Calculated properties

crystal	space group	system	functional	remark	isotropic ⁹¹Zr hyperfine coupling a [MHz]
monoclinic zirconium(IV) oxide	P2_1/c, #14	Si–Al complex (Si(Zr)–Al(Zr)), charge 0, spin 1/2, about C1 symmetry, nucleus: Zr with 7 O at 2.07 to 2.22 Å, 2.22 Å from the atom with the most spin	r²SCAN on HSE06 geometries	a lower, rearranged state exists; the isotropic part is numerically unsure by about 3 MHz; the isotropic part lacks core polarization; in a test radical the isotropic part was over 25% off the all-electron value	10.1